Calculated properties

Crystal	Space group	Method	Result
cubic VW	No. 227	r2SCAN meta-GGA	volume 14.6 Å³ per atom
Ba3LaAu4	P4/mmm	DFT (PBEsol)	density of states within about 0.4 eV of the Fermi level 0.733 states/eV per atom